wurtzite ZnO (P63mc), Cu on Zn's site next to Li on Zn's site, charge -1, spin 1/2, about Cs symmetry, nucleus: Zn with 4 O at 1.97 to 1.98 Å, 3.25 Å from the atom with the most spin, mean of 2 alike by PBEsol on HSE06 geometries (remark: the isotropic part lacks core polarization) → isotropic hyperfine coupling constant of ⁶⁷Zn 0.87 MHz, axial component (A∥ − A_iso)/2 of the ⁶⁷Zn hyperfine tensor 0.82 MHz